rev-vdW-DF2 run on CH3Cl adspecies on the Al termination of NiAl(100) finished: shortest adsorbate-to-substrate Cl–Al bond distance = 2.51 Å, longest C-H bond length in the adsorbate = 1.10 Å, C–Cl bond length in the adsorbate = 1.83 Å
rev-vdW-DF2 run on atomic Cl adsorbed on Al-terminated θ-CuAl2(001) precovered with 6.2 C2H5 per nm², 1.46 nm² cell (remark: the surface itself rearranges; the layer has a lower arrangement that the search missed) finished: shortest adsorbate-to-substrate Cl–Al bond distance = 2.23 Å